Task: estimate the PBEsol on HSE06 geometries result for the Mg_Ga defect in gallium nitride (charge 0, spin 1/2, about C1 symmetry, nucleus: Ga with 4 N at 1.90 to 1.96 Å, 1.9 Å from the atom with the most spin, mean of 2 alike) (remark: may not be the lowest state of this charge; the cell is far too small for this state; not a gapped ground state in this method).
Answer: quadrupole coupling eQVzz/h of ⁶⁹Ga -11.1 MHz and net spin on the atom (in its Voronoi cell) 0.000 electrons